[r2SCAN+rVV10] CBi2 (P-3): cell volume per atom = 26.6 Å³/atom
[r2SCAN+U] OsFeMn2O6 (R3, No. 146): K_0 = 164 GPa
[r2SCAN+DMFT on the frontier bands at 600 K] Ba3Mo2O7 (I4/mmm), bands: r2scan, kelvin: 600: z component of the instantaneous local moment in frontier-band DMFT = 1.52 μB
[r2SCAN+rVV10] CrMnTe2 (P2/c, No. 13): ρ_calc = 6.30 g/cm3, crystal binding energy relative to isolated atoms = 3.47 eV per atom, electronic density of states at the Fermi level N(E_F) = 0.176 per eV per atom
[r2SCAN+rVV10] PdV3Sb3 (P6_3/mmc, No. 194): formation energy from the elements = -0.04 eV per atom
[r2SCAN] Pt2Ni2Fe (Cmmm, No. 65): modulus of rigidity (G) = 88 GPa, modulus of elasticity = 233 GPa
[AFQMC on cohesion (with the RPA's size correction)] chalcopyrite NaPN2 (I-42d): cohesive energy from auxiliary-field quantum Monte Carlo = 4.34 eV per atom, relative correlation contribution to the cohesive energy = 48 %
[r2SCAN] ZrSi2N4 (I-4): net magnetization = 0.00 μB/atom
[rev-vdW-DF2] tin sesquiselenide (R-3m, No. 166): cell volume per atom = 26.1 Å³/atom
[r2SCAN+U] VCuF4 (P-1, No. 2): net magnetization = 0.29 μB/atom
[HSE06] barium metaplumbate (Imma, No. 74): calculated VBM–CBM gap = 0.50 eV
[r2SCAN] CaHf5Pd (P21/m): ρ_calc = 10.74 g/cm3, energy relative to competing phases = 45 meV per atom, crystal binding energy relative to isolated atoms = 5.61 eV per atom, electronic density of states at the Fermi level N(E_F) = 0.59 per eV per atom
[r2SCAN+rVV10] Co2Au2Se5 (Pm): ρ_calc = 8.72 g/cm3, energy relative to competing phases = 38 meV per atom, crystal binding energy relative to isolated atoms = 3.68 eV per atom, electronic density of states at the Fermi level N(E_F) = 0.22 per eV per atom
[r2SCAN] RuBaLiF6 (P2_1/c, No. 14): cell volume per atom = 13.7 Å³/atom
[r2SCAN] Sc4BN5 (Pca2_1, No. 29): cell volume per atom = 10.3 Å³/atom
[r2SCAN+rVV10] B2Sb (C2/m), no spin: ρ_calc = 5.09 g/cm3, crystal binding energy relative to isolated atoms = 5.15 eV per atom
[r2SCAN] ordered In0.5Ga2.5N2 (P3m1, No. 156): formation energy from the elements = -0.50 eV per atom
[HSE06] Zn2CaF6 (P-31m, No. 162): calculated smallest valence-to-conduction band separation at the same k-point = 7.54 eV
[r2SCAN] Mg3B2N4 (I-4, No. 82): ρ_calc = 2.18 g/cm3, crystal binding energy relative to isolated atoms = 5.13 eV per atom
[r2SCAN+rVV10] tantalum dioxide (P2_1/c, No. 14), metal: Li: lower limit of the electrochemical stability window vs. Li = 2.10 V, theoretical Li capacity of the first reduction plateau = 31 mAh/g
[r2SCAN+rVV10] AlSmSF4 (P-42m, No. 111) (remark: 4f moments left out): net magnetization = 0.00 μB/atom
[r2SCAN] Cs12P4O3Se5S8 (P1): cell volume per atom = 33.6 Å³/atom
[r2SCAN] GaBi3Se6 (P2_1/m, No. 11): cell volume per atom = 29.7 Å³/atom
[PBEsol] TiCrAs (P-62m): K_0 = 195 GPa
[r2SCAN] Pd12Co3Ti4Sc (P4mm, No. 99): ρ_calc = 9.80 g/cm3, energy relative to competing phases = 25 meV per atom, crystal binding energy relative to isolated atoms = 4.90 eV per atom, electronic density of states at the Fermi level N(E_F) = 0.28 per eV per atom
[r2SCAN+rVV10] SiTeS4 (P21/c): ρ_calc = 3.14 g/cm3, energy relative to competing phases = 50 meV per atom, crystal binding energy relative to isolated atoms = 3.60 eV per atom
[HSE06] rhombohedral aluminum carbide (R-3m, No. 166): calculated VBM–CBM gap = 2.15 eV [expt.: band gap = 2.0 eV (approximate value)]
[r2SCAN] CuFe2Zr (R3m, No. 160): formation energy from the elements = -0.10 eV per atom
[r2SCAN+rVV10] WRuCoTe6 (P-1, No. 2), treated as non-magnetic: cell volume per atom = 22.8 Å³/atom
[r2SCAN+rVV10] Mn2SrP2 (P-3m1, No. 164): formation energy from the elements = -0.97 eV per atom
[r2SCAN+U+rVV10] NiW2O7 (Cc): largest atomic magnetic moment = 1.67 μB, net magnetization = 0.00 T, energy of the lowest non-ferromagnetic order relative to the ferromagnetic state = -0.6 meV per magnetic atom
[r2SCAN] PdMn2Si (Fm-3m, No. 225): ρ_calc = 7.14 g/cm3, energy relative to competing phases = 173 meV per atom, crystal binding energy relative to isolated atoms = 4.11 eV per atom, electronic density of states at the Fermi level N(E_F) = 0.45 per eV per atom